First-principles data

When Nd2Hf2O7 (space group Fd-3m, cubic) is calculated with B3LYP+D3(BJ)-ATM, the magnetic moment is 0.55 μB/atom.
We ran PBEsol on Be12Mn (space group I4/mmm, tetragonal) (on the lattice of Be12Ti) and found that its magnetic moment is 0.12 μB/atom.
When Tl2FeGaF7 (space group Imma, orthorhombic) is calculated with PBE+U, the magnetic moment is 0.36 μB/atom.
We ran PBE+U on NaAlMnO4 (space group P6222, hexagonal) and found that its magnetic moment is 0.43 μB/atom.